DFT results

solid Ga(CH2SiMe3)3 (CH2SiMe3 has SMILES C[Si](C)(C)[CH2-]), molecular solid in P-1, primitive cell of 2 formula units, assumed to pack like the corresponding indium compound by rev-vdW-DF2 → mean Ga–C bond distance 1.990 angstrom, nearest H–H distance between neighbouring molecules 2.19 angstrom, closest intermolecular C···H contact 2.84 angstrom, closest intermolecular Si···H contact 3.42 angstrom, nearest Ga–Ga distance between neighbouring molecules 3.60 angstrom
solid Ga2(C2H7N2)2(Me)4 (C2H7N2 has SMILES CN(C)[NH-]), 1 formula unit per primitive cell of the P-1 molecular crystal by rev-vdW-DF2 → mean Ga–C bond distance 1.977 angstrom, mean Ga–N bond distance 2.043 angstrom, closest intermolecular C···H contact 2.89 angstrom, nearest C–C distance between neighbouring molecules 3.48 angstrom, nearest H–H distance between neighbouring molecules 2.36 angstrom